First-principles data

aqueous-phase rupture of the Hf–N linkage in Hf(OH)3-NHHf(OH)3, a molecular model of surface-oxidised hafnium nitride, by H2O2 whose O–O bond stays unbroken, 3 further explicit waters, etchant at 1 mol/L, a path on which the metal first binds the new group / ωB97M-V/C-PCM//B3LYP-D4 (remark: this method missed its lab check; the metal has fewer neighbors than in many solids, so may react far more easily than its film; the metal may hold too few waters; ωB97M-V's barriers on metals are below measured ones; forms with a further bridge, which can be much lower, were left out) / Gibbs energy barrier at 25 °C (largest rise from the reactants or any minimum reached first) 78.4 kJ/mol / log10 of the Eyring rate per bond in s⁻¹ (25 °C, 1 mol/L of etchant) -0.9
fluorinated α-Al2O3(0001), with 15.3 F per nm², reaction Al* + F* + C2H6(g) → Al(C2H5)* + HF(g) at a top Al atom (originally bonded to 3 O and 3 F), 1.37 nm² cell / r2SCAN+rVV10 (remark: not checked against measurements) / reaction energy of the ligand's uptake 3.27 eV